{"formula": "orthorhombic ZrSi2", "sg": "Cmcm", "case": "diffusion of interstitial nickel, axes c < a < b", "xc": "r²SCAN", "Bader charge of Ni (in the lowest state) [e]": -1.17, "magnetic moment of Ni (in the lowest state) [μB]": 0, "relaxation volume (in the lowest state) [Å³]": 8.4, "shortest Ni-Si distance (in the lowest state) [Å]": 2.22}
{"formula": "hydroxylated rutile SnO2(110), with 4.7 terminal OH and 4.7 bridging OH per nm²", "case": "surface O atom (bonded to 3 Sn, and to Zn of the adsorbate; 2.1 Å below the adsorbate-free surface's top heavy atom) beside the adsorbed product of the step O-H* + O-ZnEt* → (O)2Zn* + C2H6 (earlier: ZnEt2 binds at O-H and loses Et as C2H6), coverage 0.78 per nm²", "xc": "r²SCAN+rVV10", "remark": "the product may have lower forms", "shortest bond length O-Sn [Å]": 2.08, "longest bond length O-Sn [Å]": 2.19, "bond length O-Zn (to the adsorbate) [Å]": 2.17}